| Compound | Symmetry | Case | Functional | Remark | ΔE_sub [eV] |
|---|---|---|---|---|---|
| body-centered tetragonal In | - | Mg at a substitutional site, 1-in-27 replacement | DFT-LDA | doubtful: it includes the strain energy of another functional's geometry | -0.18 |
| Fe₄TaCa | F-43m, no. 216 | Sc incorporated on the Ta sublattice, 1-in-4 replacement | GGA-PBEsol | - | -0.62 |
| Al₂GaInN₄ | Pm, no. 6 | Ge incorporated on the Ga sublattice, 1-in-4 replacement | revPBE+D3(BJ) | doubtful: it includes the strain energy of another functional's geometry | 1.80 |
| NbWS3Te | P3m1 | Ta substituting for Nb, 1 in 4 | rev-vdW-DF2 | doubtful: it includes the strain energy of another functional's geometry | 0.09 |
| CuBiSCl2 | Cmcm | I substituting for S, 1 in 6 | r2SCAN+rVV10 | doubtful: it includes the strain energy of another functional's geometry | 1.16 |
| KCd13 | Fm-3c | Mg substituting for Cd (12-fold site), 1 in 26 | GGA-PBEsol | - | -0.24 |
| ordered Mg₀.₅Zn₀.₅O | C2, no. 5 | Al incorporated on the Zn sublattice (site 3 of 3), 1-in-9 replacement | DFT-LDA | doubtful: it includes the strain energy of another functional's geometry | -2.34 |
| GeSi₂N₄ | I-42d, no. 122 | B incorporated on the Si sublattice, 1-in-8 replacement | GGA-PBE | doubtful: it includes the strain energy of another functional's geometry | 2.06 |
| ordered GaP₀.₂As₀.₈ | I-4, no. 82 | Be incorporated on the Ga sublattice (next to 3 As and 1 P), 1-in-15 replacement | MACE-MPA-0 (machine-learned potential) | - | 0.32 |
| Sc₂Sr₂CAs₂ | P-6m2, no. 187 | Ge incorporated on the C sublattice, 1-in-4 replacement | SevenNet-l3i5 (machine-learned potential) | - | -0.61 |
| ordered SnS₁.₅Te₀.₅ | P3m1, no. 156 | Bi incorporated on the Te sublattice, 1-in-4 replacement | AM05 | doubtful: it includes the strain energy of another functional's geometry | -0.04 |
| PtPdSi2 | Pmn21 | Zn substituting for Si (site 1 of 2), 1 in 16 | DFT-LDA | - | -0.23 |
| Ni₂CoSi₆ | Immm, no. 71 | Zn incorporated on the Si sublattice (next to 2 Co and 2 Ni), 1-in-24 replacement | MACE-MPA-0 (machine-learned potential) | - | 0.39 |
| Cd₂Mg₂STe₃ | Pmm2, no. 25 | Ga incorporated on the Cd sublattice (next to 4 Te), 1-in-8 replacement | GGA-PBEsol | doubtful | 0.85 |
| SiZrO4 | I-4m2 | Ta substituting for Zr, under -3.6% of biaxial strain in the (001) plane (on the ordered crystal's own axes), 1 in 5 | MACE-MPA-0 (machine-learned potential) | - | 0.95 |
| rock-salt PbTe | Fm-3m | Sb substituting for Pb, 1 in 16 | SevenNet-l3i5 (machine-learned potential) | - | 0.85 |